Simulation summary

Within r²SCAN, a Zn atom (bonded to 3 O; to 5 O without the defect; 3.62 Å from the defect) at an O vacancy (charge +2; the missing O was bonded to 2 Ga and 1 Zn; nearest metals Zn at 2.3 Å, Ga at 2.9 Å, Ga at 2.9 Å, Zn at 3.0 Å and Zn at 3.2 Å) in amorphous Ga-Zn oxide (Ga:Zn = 1:5) (remark: such values missed their lab check; a learned potential made the glass; includes a lasting rearrangement of the glass; the sign means little, as η is near 1) is found to have a ⁶⁷Zn quadrupolar coupling constant C_Q of -47.6 MHz and an EFG tensor asymmetry of 0.93.